Simulation summary

With PBE+D3(BJ), we obtain for P substituting for Se (PSe) in trigonal Hf1 S5 Se1 Sn2 (P3m1) (1 of 4 replaced) a substitution energy of 1.7 eV.

Calculations on Al substituting for C (AlC) (site 1 of 2) in trigonal C1 Si3 (P3m1) (1 of 8 replaced) with DFT-LDA (remark: doubtful: it includes the strain energy of another functional's geometry) yield a substitution energy of 1.5 eV.

Calculations on In substituting for Sn in ZrPdSn (F-43m) (1 in 8) with AM05 (remark: doubtful: it includes the strain energy of another functional's geometry) yield a substitution energy of 1.1 eV.

With LAK, we obtain for I substituting for S (IS) in 1T-HfS2 (-3% (0001) epitaxial strain, dopant fraction 1/18) (remark: doubtful: it includes the strain energy of another functional's geometry) a substitution energy of 1.5 eV.

With DFT (PBE), we obtain for Y substituting for Zr in HfZrO4 (P21) (1 in 4) a substitution energy of 2.3 eV.

Calculations on Ge substituting for Ga (GeGa) (site 2 of 2) in monoclinic Al3 Ga2 In1 P6 (Pm) (1 of 4 replaced) with DFT (PBEsol) (remark: doubtful) yield a substitution energy of 1.5 eV.

Calculations on Ta substituting for Sn (TaSn) in trigonal Re1 S3 Se1 Sn1 (P3m1) (1 of 4 replaced) with MACE-MPA-0 (machine-learned potential) (remark: doubtful: it includes the strain energy of another functional's geometry) yield a substitution energy of -2.6 eV.

Calculations on Si substituting for Ga (SiGa) in trigonal Ga1 In2 Te3 (P-3m1) (1 of 4 replaced) with PET-OMat-S (machine-learned potential) yield a substitution energy of 0.9 eV.

Calculations on Sb substituting for Ta (SbTa) (6-fold site) in hexagonal N3 Nb1 Ta2 (P-62c) (1 of 12 replaced) with PET-OMat-S (machine-learned potential) yield a substitution energy of 6.1 eV.

With SevenNet-0 (machine-learned potential), we obtain for Bi substituting for Sn (BiSn) in orthorhombic Hf1 O4 Sn1 (Pmn21) (1 of 4 replaced) a substitution energy of 2.3 eV.

Calculations on As substituting for Te in Hf2SSe2Te (P3m1) (1 in 4) with optB88-vdW yield a substitution energy of 0.8 eV.

With SevenNet-l3i5 (machine-learned potential), we obtain for Sb substituting for Pb (SbPb) in rock-salt PbTe (Fm-3m) (1 of 16 replaced) a substitution energy of 0.9 eV.

With DFT (PBEsol), we obtain for Ta substituting for Ru (TaRu) in orthorhombic K1 La1 O6 Ru2 (Amm2) (1 of 6 replaced) (remark: doubtful) a substitution energy of -6.3 eV.

Calculations on V substituting for Hf (next to 4 N and 2 O) in Hf5N5O2 (C2/m) (1 in 15) with r2SCAN meta-GGA (remark: doubtful: it includes the strain energy of another functional's geometry) yield a substitution energy of 1.7 eV.

Calculations on O substituting for C (OC) in orthorhombic C1 W1 (Immm) (-1.5% (110) epitaxial strain, dopant fraction 1/16) with r2SCAN meta-GGA yield a substitution energy of -2.5 eV.

Calculations on Sn substituting for Al (SnAl) (site 1 of 2) in rhombohedral Al2 Hg3 S6 (R3) (1 of 6 replaced) with PET-OMat-S (machine-learned potential) yield a substitution energy of 2.1 eV.

Calculations on Sb substituting for Se (SbSe) in triclinic ordered PbSe0.5Te0.5 (P-1) (1 of 8 replaced) with PET-OMat-S (machine-learned potential) yield a substitution energy of 1.6 eV.

With DFT (PBEsol), we obtain for Zn substituting for Hg (ZnHg) (site 2 of 2) in monoclinic Hg6 O7 Si2 (C2/m) (1 of 12 replaced) a substitution energy of -0.7 eV.

Calculations on Cu substituting for Zn (CuZn) (site 2 of 2) in trigonal ordered Mg0.5Zn0.5O (P3m1) (1 of 8 replaced) with r2SCAN meta-GGA yield a substitution energy of 2.7 eV.

Calculations on P substituting for C (site 1 of 3) in Nb2CN (Pm) (1 in 6) with DFT (PBEsol) yield a substitution energy of 1.5 eV.

With optB88-vdW, we obtain for Pb substituting for Al (PbAl) (next to 4 Pt) in orthorhombic Al8 Cu1 Pt3 (Cmmm) (1 of 16 replaced) (remark: doubtful: it includes the strain energy of another functional's geometry) a substitution energy of 2.2 eV.

With SevenNet-0+D3(BJ) (machine-learned potential), we obtain for Sr substituting for Rb (SrRb) in tetragonal As3 Rb1 Zn4 (P4/mmm) (1 of 4 replaced) a substitution energy of -1.0 eV.

With r2SCAN meta-GGA, we obtain for Hg substituting for Ga in Sc3GaN4 (R-3m) (1 in 4) (remark: doubtful: it includes the strain energy of another functional's geometry) a substitution energy of 4.9 eV.

Calculations on Br substituting for Se (BrSe) (site 2 of 2) in monoclinic Cd1 S3 Se2 Zn4 (Cm) (1 of 6 replaced) with DFT-LDA (remark: doubtful) yield a substitution energy of 1.2 eV.

With r2SCAN meta-GGA, we obtain for vanadium substituting for Cr in tetragonal Cr1 Si2 (I4/mmm) (1 of 9 replaced) (remark: doubtful: it includes the strain energy of another functional's geometry) a substitution energy of -0.2 eV.

With PET-OMAD-S (machine-learned potential), we obtain for Ti substituting for Nb (TiNb) in trigonal Mo1 Nb1 W1 (P3m1) (1 of 9 replaced) a substitution energy of -0.2 eV.

With PBE+D3(BJ), we obtain for O substituting for N (ON) (site 3 of 4) in monoclinic Ge2 N4 Si1 (P21/m) (1 of 16 replaced) (remark: doubtful: it includes the strain energy of another functional's geometry) a substitution energy of -0.3 eV.

With DFT (PBE), we obtain for Cd substituting for Al (CdAl) (12-fold site) in orthorhombic Al2 Cu1 Ir1 (Cmme) (ε_biaxial = +1.2%, strain plane (010) in the ordered-cell basis, doping level 1/16) (remark: doubtful: it includes the strain energy of another functional's geometry) a substitution energy of 1.8 eV.

With DFT (PBEsol), we obtain for B substituting for Si (site 1 of 2) in HfSnSi2O8 (I-4m2) (1 in 6) a substitution energy of 3.8 eV.

Calculations on Ta substituting for Ti (TaTi) in tetragonal Ba2 Nb1 O6 Ti1 (P4/mmm) (1 of 4 replaced) with rSCAN (remark: doubtful: it includes the strain energy of another functional's geometry) yield a substitution energy of 1.1 eV.

With SevenNet-0 (machine-learned potential), we obtain for Cd substituting for Li (CdLi) in orthorhombic Li1 Sb1 Zn1 (Pmmn) (+0.5% (100) epitaxial strain, dopant fraction 1/8) a substitution energy of 1.3 eV.

With r2SCAN+D3(BJ)-ATM, we obtain for Cd substituting for Al (CdAl) (site 2 of 4) in trigonal ordered AlSe0.75S0.25 (P3m1) (1 of 16 replaced) (remark: doubtful) a substitution energy of 1.3 eV.